First-principles data

| formula | space group | method | result |
|---|---|---|---|
| ScTiTa₂C₄ | No. 10 | r2SCAN | interband imaginary permittivity ε″ at 3 eV 14; interband imaginary permittivity ε″ at 5 eV 11 |
| WRu₃ | No. 139 | r2SCAN | interband imaginary permittivity ε″ at 3 eV 30; interband imaginary permittivity ε″ at 5 eV 11 |
| ScAgAu₃ | No. 8 | r2SCAN | interband imaginary permittivity ε″ at 0.5 eV 17; interband imaginary permittivity ε″ at 0.75 eV 10; interband imaginary permittivity ε″ at 1 eV 14; interband imaginary permittivity ε″ at 1.25 eV 27; interband imaginary permittivity ε″ at 1.5 eV 42; interband imaginary permittivity ε″ at 2 eV 23 |
| DyRu₂Si₂ | No. 139 | r2SCAN | interband imaginary permittivity ε″ at 3 eV 10; interband imaginary permittivity ε″ at 5 eV 9.0 |
| Sc₄NiGa₁₂ | No. 229 | r2SCAN | interband imaginary permittivity ε″ at 3 eV 19; interband imaginary permittivity ε″ at 5 eV 10 |
| Rh3Cu2Sb | P-3m1 | r2SCAN | interband imaginary permittivity ε″ at 0.5 eV 37; interband imaginary permittivity ε″ at 0.75 eV 34; interband imaginary permittivity ε″ at 1 eV 31; interband imaginary permittivity ε″ at 1.25 eV 27; interband imaginary permittivity ε″ at 1.5 eV 24; interband imaginary permittivity ε″ at 2 eV 21 |
| ScTe₃ | No. 63 | r2SCAN+rVV10 | interband imaginary permittivity ε″ at 3 eV 12; interband imaginary permittivity ε″ at 5 eV 4.9 |
| BaIr2Ga3 | Cmcm | r2SCAN | interband imaginary permittivity ε″ at 0.5 eV 51; interband imaginary permittivity ε″ at 0.75 eV 52; interband imaginary permittivity ε″ at 1 eV 42; interband imaginary permittivity ε″ at 1.25 eV 30; interband imaginary permittivity ε″ at 1.5 eV 23; interband imaginary permittivity ε″ at 2 eV 13 |
| Nb₂Ni₃Pt₄ | No. 12 | r2SCAN | interband imaginary permittivity ε″ at 3 eV 29; interband imaginary permittivity ε″ at 5 eV 8.3 |
| Ca5Au5Zn2 | C2/m | r2SCAN | interband imaginary permittivity ε″ at 3 eV 5.6; interband imaginary permittivity ε″ at 5 eV 4.7 |
| Rh₂SnSb | No. 26 | r2SCAN | interband imaginary permittivity ε″ at 0.5 eV 7.1; interband imaginary permittivity ε″ at 0.75 eV 14; interband imaginary permittivity ε″ at 1 eV 25; interband imaginary permittivity ε″ at 1.25 eV 27; interband imaginary permittivity ε″ at 1.5 eV 24; interband imaginary permittivity ε″ at 2 eV 22 |
| Hf₂W₃Si₄ | No. 14 | r2SCAN | interband imaginary permittivity ε″ at 0.5 eV 96; interband imaginary permittivity ε″ at 0.75 eV 59; interband imaginary permittivity ε″ at 1 eV 42; interband imaginary permittivity ε″ at 1.25 eV 33; interband imaginary permittivity ε″ at 1.5 eV 27; interband imaginary permittivity ε″ at 2 eV 20 |